Calculated properties

Q: What does r2SCAN+rVV10 give for the reaction N-H* + N-Al(NH2)2* → (N)2Al(NH2)* + NH3 (condensation; following N-H* + AlMe3 → N-AlMe2* + CH4 and then N-AlMe2* + NH3 → N-AlMe(NH2)* + CH4 and then N-AlMe(NH2)* + NH3 → N-Al(NH2)2* + CH4; the grafted Al is bonded to one N and one NH2 of the surface) on (101̄0) face of AlN with all outermost Al singly NH₂-terminated and all outermost N singly H-terminated (lateral cell size 0.93 nm²) (remark: may be largely strain)?
A: The final-state Al–N bond length (new bond) is 1.83 angstrom.